Crystal  System  Functional  Remark  Result
indium gallium oxide (amorphous, 1 In per 5 Ga)  O atom (bonded to 1 In and 2 Ga at 1.85 to 2.01 Å), undefected host, quenched structure no. 5  LAK on r2SCAN geometries  such values missed their lab check; a learned potential made the glass  electric quadrupole coupling constant C_Q of the O-17 nucleus 4.80 MHz
gallium zinc oxide (amorphous, 1 Ga per 5 Zn)  O atom (neighbours Ga at 1.83 Å (which has 4 O), Zn at 1.93 Å (4 O), Zn at 2.03 Å (4 O), Zn at 2.06 Å (3 O); 2.45 Å from the defect) at an O vacancy holding one H (charge +1; as H on metal; the missing O was bonded to 1 Ga and 2 Zn; nearest metals Zn at 1.7 Å, Zn at 1.9 Å, Ga at 2.4 Å, Zn at 2.8 Å and Zn at 2.8 Å)  HSE06 on r2SCAN geometries  such values missed their lab check; a learned potential made the glass  electric quadrupole coupling constant C_Q of the O-17 nucleus -3.09 MHz; η_Q 0.32
amorphous Ga-Zn oxide (Ga:Zn = 5:1)  O atom (bonded to 3 Ga and 1 Zn; to 3 Ga without the defect; 2.86 Å from the defect) at an O vacancy holding two H (charge 0; as two H on metals; the missing O was bonded to 3 Ga; nearest metals Ga at 1.9 Å, Ga at 2.1 Å, Ga at 2.6 Å, Ga at 3.0 Å and Ga at 3.4 Å)  r²SCAN  such values missed their lab check; a learned potential made the glass  electric quadrupole coupling constant C_Q of the O-17 nucleus -3.51 MHz; η_Q 0.41
non-crystalline In–Ga–Zn oxide with [In]:[Ga]:[Zn] = 3:1:1  O atom (neighbours Ga at 2.04 Å (which has 5 O), In at 2.14 Å (5 O), Zn at 2.18 Å (4 O), In at 2.29 Å (6 O); 2.96 Å from the defect) at an O vacancy (charge +2; the missing O was bonded to 4 In; nearest metals In at 2.2 Å, In at 2.6 Å, In at 2.7 Å, In at 3.1 Å and In at 3.6 Å)  r²SCAN  such values missed their lab check; a learned potential made the glass  electric quadrupole coupling constant C_Q of the O-17 nucleus -2.85 MHz; η_Q 0.77
non-crystalline In–Ga–Zn oxide with [In]:[Ga]:[Zn] = 10:1:1  O atom (bonded to 4 In; 3.79 Å from the defect) at an O vacancy (charge 0; the missing O was bonded to 3 In and 1 Ga; nearest metals Ga at 1.7 Å, In at 1.9 Å, In at 2.4 Å, In at 2.9 Å and In at 3.5 Å)  HSE06 on r2SCAN geometries  such values missed their lab check; a learned potential made the glass  electric quadrupole coupling constant C_Q of the O-17 nucleus 3.39 MHz
gallium zinc oxide (amorphous, 1 Ga per 2 Zn)  O atom (bonded to 1 Ga and 3 Zn; 2.55 Å from the defect) at an O vacancy holding one H (charge +1; as H on metal; the missing O was bonded to 2 Ga and 1 Zn; nearest metals Zn at 1.9 Å, Ga at 2.0 Å, Ga at 2.4 Å, Zn at 3.2 Å and Ga at 3.3 Å)  LAK on r2SCAN geometries  such values missed their lab check; a learned potential made the glass  electric quadrupole coupling constant C_Q of the O-17 nucleus 3.32 MHz
amorphous In-Ga-Zn oxide (In:Ga:Zn = 2:3:1)  O atom (bonded to 2 In and 1 Ga; 2.79 Å from the defect) at an O vacancy holding one H (charge -1; as H on metal; the missing O was bonded to 1 In, 1 Ga and 2 Zn; nearest metals Zn at 1.8 Å, Zn at 1.9 Å, Ga at 2.1 Å, In at 2.4 Å and In at 3.4 Å)  HSE06 on r2SCAN geometries  such values missed their lab check; a learned potential made the glass; metals trap two of the electrons, and in HSE06 such forms are almost never as stable as charge +1  electric quadrupole coupling constant C_Q of the O-17 nucleus 6.15 MHz
amorphous In-Ga-Zn oxide (In:Ga:Zn = 3:2:1)  O atom (bonded to 2 In and 1 Ga at 1.85 to 2.19 Å), defect-free, quenched sample 4  r2SCAN with semicore states  such values missed their lab check; a learned potential made the glass  electric quadrupole coupling constant C_Q of the O-17 nucleus 4.53 MHz
amorphous In-Ga oxide (In:Ga = 2:1)  O atom (bonded to 1 In and 2 Ga; 3.47 Å from the defect) at an O vacancy (charge +2; the missing O was bonded to 2 In and 2 Ga; nearest metals In at 1.8 Å, Ga at 2.1 Å, In at 2.2 Å, Ga at 2.6 Å and Ga at 3.4 Å)  HSE06 on r2SCAN geometries  such values missed their lab check; a learned potential made the glass; includes a lasting rearrangement of the glass  electric quadrupole coupling constant C_Q of the O-17 nucleus -3.83 MHz
gallium zinc oxide (amorphous, 1 Ga per 1 Zn)  O atom (bonded to 3 Ga and 1 Zn at 1.88 to 2.18 Å), undefected host, quenched structure no. 6  LAK on r2SCAN geometries  such values missed their lab check; a learned potential made the glass  electric quadrupole coupling constant C_Q of the O-17 nucleus 3.44 MHz
a-InGaZnO4 (low density, 4.75 g/cc)  O atom (bonded to 2 In and 1 Ga; to 2 In, 1 Ga and 1 Zn without the defect; 3.17 Å from the defect) at an O vacancy with one H 4.1 Å away (charge +1; as H on metal; the missing O was bonded to 2 Ga and 1 Zn; the metals nearest to the vacant site are Zn at 2.0 Å, Ga at 2.5 Å, Ga at 3.3 Å, In at 3.6 Å and In at 3.7 Å)  LAK on r2SCAN geometries  such values missed their lab check; a learned potential made the glass; includes a lasting rearrangement of the glass  electric quadrupole coupling constant C_Q of the O-17 nucleus 3.92 MHz
non-crystalline In–Ga–Zn oxide with [In]:[Ga]:[Zn] = 1:4:1  O atom (bonded to 3 Ga; to 2 Ga and 1 Zn without the defect; 3.90 Å from the defect) at an O vacancy (charge +2; the missing O was bonded to 2 Ga and 1 Zn; nearest metals Ga at 1.6 Å, Ga at 2.4 Å, Zn at 2.7 Å, Ga at 3.0 Å and Ga at 3.5 Å)  r²SCAN  such values missed their lab check; a learned potential made the glass; includes a lasting rearrangement of the glass  electric quadrupole coupling constant C_Q of the O-17 nucleus 5.87 MHz; η_Q 0.41
indium zinc oxide (amorphous, 2 In per 1 Zn)  O atom (bonded to 1 In and 3 Zn at 1.95 to 2.19 Å), undefected host, quenched structure no. 3  LAK on r2SCAN geometries  such values missed their lab check; a learned potential made the glass  electric quadrupole coupling constant C_Q of the O-17 nucleus -0.80 MHz
gallium zinc oxide (amorphous, 2 Ga per 1 Zn)  O atom (bonded to 2 Ga and 1 Zn at 1.88 to 1.90 Å), undefected host, quenched structure no. 5  r2SCAN with semicore states  such values missed their lab check; a learned potential made the glass  electric quadrupole coupling constant C_Q of the O-17 nucleus 5.19 MHz
indium gallium oxide (amorphous, 1 In per 1 Ga)  O atom (bonded to 2 In and 1 Ga; 3.01 Å from the defect) at an O vacancy holding two H (charge +2; as one H on metal and a hydroxyl; the missing O was bonded to 2 In and 2 Ga; nearest metals Ga at 2.0 Å, In at 2.3 Å, Ga at 2.3 Å, In at 3.0 Å and In at 3.3 Å)  r²SCAN  such values missed their lab check; a learned potential made the glass  electric quadrupole coupling constant C_Q of the O-17 nucleus 4.94 MHz; η_Q 0.62
non-crystalline In–Ga–Zn oxide with [In]:[Ga]:[Zn] = 2:1:3  O atom (bonded to 1 In, 1 Ga and 1 Zn; 2.72 Å from the defect) at interstitial H (charge -1; as H on metal; nearest metals Zn at 1.7 Å, Zn at 1.8 Å, Zn at 1.9 Å, Ga at 3.5 Å and In at 3.5 Å)  LAK on r2SCAN geometries  such values missed their lab check; a learned potential made the glass; usually not the lowest form at this charge; includes a lasting rearrangement of the glass  electric quadrupole coupling constant C_Q of the O-17 nucleus 5.37 MHz